DFT results

The reaction O-GeCl3* + H2O → O-GeCl2(OH)* + HCl (co-reactant's ligand exchange; following O-H* + GeCl4 → O-GeCl3* + HCl; the grafted Ge is bonded to one O of the surface) on hydroxylated α-cristobalite SiO2(101) (single silanols, 4.9 OH/nm²) (simulation cell of area 1.63 nm²) was studied in transition-state theory on HSE06-D3(BJ)//r²SCAN+rVV10 (remark: r2SCAN+rVV10 missed its lab check on barriers), where its base-10 log of the elementary-step rate constant, in s⁻¹, from the adsorbed initial state at 300 °C equals 3.8 and its base-10 log of the elementary-step rate constant, in s⁻¹, from the adsorbed initial state at 400 °C equals 4.8.
The reaction BCl* → B* + Cl* (decomposition of an adsorbed fragment; the group's Cl moves to a surface Ge atom that is bonded to its site) bridging neighbouring atoms of two dimers in one row (Si and Si) on otherwise clean Si0.5Ge0.5(001)-(2×1) coherently strained to Si (−2.0% strain) (surface supercell of 2.36 nm²) was studied in transition-state theory on r²SCAN+rVV10 (remark: this method missed its lab check on barriers; a state with two lone dangling bonds may have a lower, spin-polarized form; one random arrangement of the alloy; the reference surface relaxed to a lower form), where its common logarithm of the reaction rate constant over the barrier (s⁻¹) at T = 400 °C equals 2.5, its common logarithm of the reaction rate constant over the barrier (s⁻¹) at T = 600 °C equals 4.8, its common logarithm of the reaction rate constant over the barrier (s⁻¹) at T = 800 °C equals 6.3 and its common logarithm of the reaction rate constant over the barrier (s⁻¹) at T = 1000 °C equals 7.3.